DFT results

## WSiO5 (C2/c, No. 15)
r²SCAN shifted to the HSE06 gap results
photon energy hν at the 1 per micron onset of direct absorption: 4.28 eV
calculated excess of the optical onset over the energy gap: 0.42 eV
photon energy hν at the 10 per micron onset of direct absorption: 4.52 eV
direct optical absorption coefficient α at λ = 589 nm: 0.00 per μm
ideal solar cell efficiency for a 0.5 μm thick absorber with direct absorption only: 0.0 %

## C18H9BBrF2N3 (P-1, No. 2)
r²SCAN+rVV10 results
effective mass of electrons: 5.40 m₀

## MgCoIO6 (P312, No. 149)
r2SCAN results
main component Vzz of the EFG tensor at Mg: -0.33 ×10²¹ V/m²
(Vxx − Vyy)/Vzz at the Mg site: 0.00
Mg quadrupolar coupling constant CQ (absolute value): 1.57 MHz
frequency of the uppermost Mg NQR line: 0.471 MHz
main component Vzz of the EFG tensor at Co: -0.83 ×10²¹ V/m²
(Vxx − Vyy)/Vzz at the Co site: 0.00

## Ca6Ga5Al (Cmmm, No. 65)
r2SCAN results
ε2 at 3 eV excluding the intraband (Drude) term: 9.3
ε2 at 5 eV excluding the intraband (Drude) term: 4.3

## Eu2Zn2As3 (C2/m, No. 12)
r2SCAN results
relative change in magnetic moment per unit volumetric strain, (dM/M)/(dV/V): 0.01
K: 58.1 GPa

## P2H (C2/m, No. 12)
r²SCAN+rVV10 results
band gap pressure coefficient: -260 meV/GPa
calculated change in band gap per unit volumetric strain: 3.76 eV
calculated direct-gap volume deformation potential aV: 4.06 eV
K: 14.4 GPa

## Li2Ti3O7 (P21/m)
r2SCAN results
band gap pressure coefficient: 7.2 meV/GPa
calculated change in band gap per unit volumetric strain: -0.65 eV
calculated direct-gap volume deformation potential aV: -1.41 eV
K: 89.9 GPa

## La4As2Cl3 (P-3m1)
r²SCAN+rVV10 results
formation enthalpy: -2.15 eV/atom

## V5MnRu6 (Cmmm)
r2SCAN results
site-projected magnetic moment of Mn: 3.74 μ_B

## ZrZn12 (I4/mmm, No. 139)
r2SCAN results
formation enthalpy: -0.15 eV/atom

## TaPdGe (Pnma, No. 62)
r2SCAN results
product of resistivity and electron mean free path along the least favourable axis: 25.4 ×10⁻¹⁶ Ω m²

## TlMnNpSe3 (P21/m, No. 11)
r²SCAN+rVV10 results
maximum spin moment within an atomic sphere: 4.08 μ_B